Formula  System  Method  Remark  Result
gas-phase dissociative electron attachment e⁻ + GaMe2(SiH3) → GaMe(SiH3) + CH3⁻  -  B2GP-PLYP-D3(BJ)//ωB97X-D3(BJ)  not checked against measurements  thermochemical threshold energy at 0 K 3.13 eV
bare C54-TiSi2(001)  C atom (bonded to 3 H and Pt; one of 2 alike) of intact adsorbed Pt(MeCp)Me3, coverage 0.64 per nm²  r2SCAN ΔSCF on r2SCAN+rVV10 geometries  its lab check passed, but had no case like this; the thin slab distorts; the surface is metastable, as it has a lower form; partly dissociated, with a bond stretched by over 18%; at best metastable, as a reacted form is lower  core-level C 1s binding energy (from the Fermi level, calibrated to one measured line) 283.21 eV